Simulation summary

r2SCAN + spin-orbit coupling gives n-type carriers in orthorhombic CaYCuSeS2 [Cmcm] a highest power factor over relaxation time (300 K) of 5.4 ×10¹⁰ W/(m K² s), a highest power factor over relaxation time (600 K) of 14 ×10¹⁰ W/(m K² s) and a highest power factor over relaxation time (900 K) of 25 ×10¹⁰ W/(m K² s).